First-principles data

r2SCAN run on Ac2MnS6Sn (P21/c) finished: unsigned on-site spin magnetic moment (Mn, w/ SOC) = 4.21 μ_B
r2SCAN run on BaLaSn3 (Cmcm) finished: N(E_F) = 0.46 per eV per atom
r2SCAN run on Y2IrGe2 (C2/m) finished: average interband contribution to Im(ε) in the 800–2500 nm range = 24
r2SCAN run on FeZn15 (P-6m2) finished: volume scaling exponent of the magnetic moment = 0.79, bulk modulus (K) = 98.2 GPa
r2SCAN+U+rVV10 run on CoCl2·H2O (Pna21) finished: 3d orbital population per Co atom (occupied states) = 7.2, centroid of the occupied Co 3d PDOS (E_VBM = 0) = -2.72 eV, 2p orbital population per O atom (occupied states) = 5.1, centroid of the occupied O 2p PDOS (E_VBM = 0) = -4.75 eV, 1s orbital population per H atom (occupied states) = 0.3, centroid of the occupied H 1s PDOS (E_VBM = 0) = -7.61 eV
r2SCAN+rVV10 run on AsBa8N4 (C2/m) finished: elastic constant C46 = 4.7 GPa
r2SCAN+U run on K2Fe(CO3)2 (C2/m) finished: E_form = -1.82 eV atom⁻¹
r2SCAN+rVV10 run on C6H12ClCuNO5 (Cc) finished: spontaneous magnetization = 0.053 T
r2SCAN run on β-W-type InNb3 finished: ε′(633 nm) = -6.0, ε_2 at 633 nm = 27
r2SCAN run on La6CoPdPt2 (R3) finished: Drude plasma energy ħΩ_p = 2.05 eV, r.m.s. Fermi speed = 2.57 ×10⁵ m/s, interconnect figure of merit ρλ = 33.8 ×10⁻¹⁶ Ω m², min. plasma freq. = 1.88 eV, plasma frequency along the direction where it is highest = 2.35 eV, best-axis ρλ = 26.5 ×10⁻¹⁶ Ω m²
r2SCAN+rVV10 run on Cu2C4N2H4SI2 (P-1) finished: avg. Bader vol. (Cu) = 13.9 Å3, avg. Bader vol. (C) = 9.3 Å3, avg. Bader vol. (N) = 12.9 Å3, avg. Bader vol. (H) = 5.1 Å3, avg. Bader vol. (S) = 24.0 Å3, avg. Bader vol. (I) = 43.7 Å3
r2SCAN+rVV10 run on Au2FORb6 (R-3m) finished: E_form = -1.01 eV atom⁻¹